Calculations on a (0001) slab of AuCo₂Sc₄ (R3̄m, rhombohedral) (14.2 Å film) with r2SCAN+rVV10 yield a computed bandgap energy of 0.00 eV.
With PBEsol, we obtain for a (001) slab of titanium(IV) selenide (Fd3̄m, cubic) (7.5 Å film) an E_vac − EF of 5.40 eV.